Computed values

r2SCAN+rVV10 predicts that Cs3Sc8Hf4O8N8 (space group R32) has a ρ of 6.60 g cm⁻³, an E_hull (compound itself excluded from the hull) of 43 meV per atom, an atomisation energy per atom of 6.67 eV per atom and a Fermi-level density of states of 0.12 per eV per atom.

r²SCAN predicts that Bi3GeVMoO12 (space group Fdd2) has a ρ of 6.44 g cm⁻³ and an atomisation energy per atom of 4.91 eV per atom.